When a near-interfacial As vacancy in the Al2O3/InAs(001) heterostructure (In-terminated substrate) (8.2 Å into the InAs from interface 2, the lower cation-terminated (001) face of InAs against Al2O3, at a site bonded to 4 In) is calculated with hybrid DFT (HSE06) (remark: one site in one model; one charge is only metastable; a charge may be bound only by the small cell; this method missed its lab check; includes rebonding), the vertical level above valence band of InAs (charge -1 to -2) is 1.41 eV, the relaxation energy after the vertical transition (charge -1 to -2) is 0.23 eV, the vertical level above valence band of InAs (charge -2 to -1) is 1.13 eV, the relaxation energy after the vertical transition (charge -2 to -1) is 0.05 eV and the mass-weighted displacement ΔQ between the charge states (-1/-2) is 6.7 amu^½ Å.